First-principles data

[HSE06] cubic Sc2O3 [Ia-3], F on O's site next to interstitial H, in its lowest form at each charge (remark: the pair may not be bound; not checked against measurements): V_rel (q = +2, E_F = VBM) = 4.6 Å³, defect relaxation volume in charge state +2 at E_F = E_CBM = 7.2 Å³, minimum dE_f/dε over defect orientations for biaxial tensile strain in the (001) plane, q = +2, E_F at the VBM = -79 meV/%, upper bound over defect orientations of the formation energy change per unit tensile biaxial strain in the (001) plane, charge +2, Fermi level at VBM = -30 meV/%, dE_f/dε for uniaxial stress ∥ [110] (ε > 0 in tension, q = +2, E_F = E_VBM, min. over orientations) = -43 meV/%, max. dE_f/dε over orientations (uniaxial stress ∥ [110], tensile ε > 0, q = +2, E_F = E_VBM) = -4 meV/%
[HSE06] zinc-blende SiGe [F-43m], interstitial W, an ordered alloy, in its lowest form at each charge (remark: not checked against measurements): relaxation volume of the defect with charge 0 = 4.3 Å³, slope of the defect formation energy versus biaxial strain in the (001) plane (tensile positive) for charge state 0 = -30 meV/%, dE_f/dε (uniaxial stress ∥ [110], tensile ε > 0, q = 0) = -14 meV/%
[HSE06] monoclinic ZrO2 [P21/c], Cl on O's site, in its lowest form at each charge (remark: not checked against measurements): relaxation volume of the defect with charge 0 = 6.0 Å³
[HSE06] 4H-SiC [P63mc], Rh on Si's site, in its lowest form at each charge (remark: not checked against measurements): relaxation volume of the defect with charge 0 = 5.0 Å³, slope of the defect formation energy versus biaxial strain in the (001) plane (tensile positive) for charge state 0 = -66 meV/%, dE_f/dε (uniaxial stress ∥ [100], tensile ε > 0, q = 0) = -26 meV/%
[DD-r²SCAN] α-quartz SiO2 [P3221], vanadium (V, which isn't a vacancy) on Si's site, in its lowest form at each charge (remark: not checked against measurements): relaxation volume of the defect with charge 0 = 10.8 Å³
[DD-r²SCAN] w-AlN, Pd-on-Al substitution, lowest-energy configuration for each charge state (remark: not checked against measurements): relaxation volume of the defect with charge 0 = 7.0 Å³, slope of the defect formation energy versus biaxial strain in the (001) plane (tensile positive) for charge state 0 = -132 meV/%, dE_f/dε (uniaxial stress ∥ [100], tensile ε > 0, q = 0) = -47 meV/%
[r2SCAN] tantalum carbide (TaC) [Fm-3m, cubic], Ta vacancy diffusion, host-atom diffusion: relaxation volume Ω_rel of the lowest-energy state = -2.3 Å³, defect relaxation volume in the saddle-point configuration = 5.7 Å³
[r2SCAN] rutile SnO2, interstitial Na, in the most stable geometry along its diffusion pathway (remark: not checked against measurements): V_rel (q = +1, E_F = VBM) = 8.2 Å³, defect relaxation volume in charge state +1 at E_F = E_CBM = 16.7 Å³
[DD-r²SCAN] bixbyite Y2O3, Ge-on-Y substitution, lowest-energy configuration for each charge state (remark: not checked against measurements): V_rel (q = -1, E_F = VBM) = 5.9 Å³, defect relaxation volume in charge state -1 at E_F = E_CBM = 1.2 Å³, minimum dE_f/dε over defect orientations for biaxial tensile strain in the (001) plane, q = -1, E_F at the VBM = -82 meV/%, upper bound over defect orientations of the formation energy change per unit tensile biaxial strain in the (001) plane, charge -1, Fermi level at VBM = -22 meV/%, dE_f/dε for uniaxial stress ∥ [110] (ε > 0 in tension, q = -1, E_F = E_VBM, min. over orientations) = -42 meV/%, max. dE_f/dε over orientations (uniaxial stress ∥ [110], tensile ε > 0, q = -1, E_F = E_VBM) = 14 meV/%
[r2SCAN] cobalt silicide (CoSi) [P213, cubic], W-on-Si substitution: ΔV_rel, 216-site supercell = 6.8 Å³, nearest defect atom–Co distance = 2.40 Å, off-centre displacement of the W defect atom from its site = 0.07 Å, Bader net charge of the tungsten atom forming the defect = 0.82 e
[r2SCAN] Ti [P63/mmc, hexagonal], interstitial B diffusion, highest TS for 2D diffusion in the (001) plane, B coordination: 6 Ti (remark: rough, from a coarse k-mesh): V_rel = 10.3 Å³
[r2SCAN] HfZrO4 [Pc], interstitial Zn, an ordered alloy, in the lowest form on its migration path (remark: a rival form or path lies close; not checked against measurements): relaxation volume of the defect with charge 0 = 11.9 Å³